Computed values

1. α-Al2O3 (R-3c), interstitial Mo, net spin 1 μB at charge +1 and 0 μB at charge 0: DD-r2SCAN (remark: such barriers missed their lab check, and real ones can be far lower) classical thermal barrier for electron capture from the 1D configuration-coordinate model, starting charge state +1 0.68 eV, Marcus barrier height for electron trapping at the defect with charge +1 0.65 eV